1. O vacancy decorated with two H atoms in amorphous InGaZnO4 quenched at 3 K/ps: DD-PBE0 (remark: a learned potential made the glass; not checked against measurements) transition energy E(+2/0), standard deviation over sites 0.20 eV, standard deviation over sites of the transition level ε(+2/0), including any exothermic hop at each charge 0.24 eV